DFT results

compound & system & method & remark & result \\
\hline
In₂SSe bilayer of GaSe-type layers in AbbA BaaB stacking, the lower layer S-In-In-Se and the upper Se-In-In-S from the bottom & sites lettered from the bottom, anions in capitals & r2SCAN+rVV10 & not checked against measurements & vertical distance between the nearest atomic planes of adjacent layers 3.180 Å; ω_shear (rigid layers) 12.5 cm⁻¹; interlayer breathing mode frequency in the rigid-layer approximation 25.0 cm⁻¹ \\
bilayer of BiTeBr (Te-Bi-Br from the bottom) in AbC AbC stacking & sites lettered from the bottom, anions in capitals & optB86b-vdW & not checked against measurements; sensitive to the choice of valence shells & vertical distance between the nearest atomic planes of adjacent layers 3.042 Å \\
a bilayer of BiTeCl (Cl-Bi-Te from the bottom) on BiTeCl (Te-Bi-Cl from the bottom) in AbC AcB stacking & sites lettered from the bottom, anions in capitals & optB86b-vdW & not checked against measurements; sensitive to the choice of valence shells & vertical distance between the nearest atomic planes of adjacent layers 2.677 Å \\
a bilayer of α-In2Se3-type Al2Se3 (fourfold side up) on α-In2Se3-type Al2Se3 (fourfold side down) in AbBcA BaCcB stacking & sites lettered from the bottom, anions in capitals & rev-vdW-DF2 & not checked against measurements; sensitive to the choice of valence shells & vertical distance between the nearest atomic planes of adjacent layers 3.224 Å \\